orthorhombic ZnB4O7 (space group Cmcm) by SevenNet-0 (machine-learned potential) → average volume per atom 7.8 Å³/atom
tetragonal Ta-Nb-Co-Al compound TaNbCo4Al2 (space group P4/mmm) by TPSS → DOS within ~0.2 eV of EF 0.246 states/eV per atom, spin polarization P close to the Fermi level 99.30 %, maximum atom-resolved spin moment 1.032 μ_B
Tl2SeCl4Br2 (space group I4/mmm), +3% biaxial strain in the (001) plane, other dimensions held by DFT (r2SCAN) → theoretical Eg^dir 2.594 eV
tetragonal lead zirconium oxide (PbZrO3) (space group P4mm), using the PbSnO3 cell parameters by DFT (LDA) → mh* (harmonic average over directions) 0.504 mₑ
monoclinic In-Sn compound In5Sn2 (space group C2/m), ε_[100] = +1%, uniaxial by DFT (LDA) (remark: doubtful) → DOS within ~0.2 eV of EF 0.454 states/eV per atom
hexagonal Cu-Sn compound Cu3Sn (space group P63/mmc), +1.2% (11-20) biaxial strain by DFT (r2SCAN) → total energy per atom referenced to zero strain 1.564 meV per atom, avg. in-plane stress (+ = tension) 1.616 GPa
cubic CSe2 (space group Pa-3), under an applied pressure of 0.5 GPa by GW (G0W0@PBE) → theoretical band gap Eg 4.03 eV
tetragonal Ba-Mg-Cu compound BaMgCu (space group P4/nmm), +2% (001) biaxial strain by hybrid DFT (HSE06) → theoretical band gap Eg 0.00 eV
C4Te6 (space group P21/c) by rVV10 → a-axis length 6.599 Å, b lattice parameter 7.520 Å, unit-cell parameter c 11.43 Å, crystallographic density Dx 4.935 g/cm³, lattice parameter β (conventional cell) 105.2 deg
tetragonal Mo-Cr compound Mo3Cr5 (space group P4/mmm) by RPA@r2SCAN → enthalpy of formation 0.07 eV atom⁻¹
Cu5SnSi (space group P4/mmm) by DFT (r2SCAN) → DOS within ~0.2 eV of EF 0.281 states/eV per atom
KPF6 (space group R-3) by DFT (r2SCAN) → effective mass of electrons 0.61 mₑ